DFT results

## the gas-phase dissociative ionization e⁻ + i-C3F7 → CF3CF⁺ + CF3 + 2 e⁻, parent molecule: heptafluoroisopropyl radical
r²SCAN-D4//ωB97X-D3(BJ) results
remark: not checked against measurements
thermochemical onset at 0 K: 13.93 eV

## dissociative attachment process e + MnCl$_3$ → Cl + MnCl$_2$⁻ in the gas phase
r²SCAN-D4//ωB97X-D3(BJ) results
remark: not checked against measurements
thermochemical onset at 0 K: 0.90 eV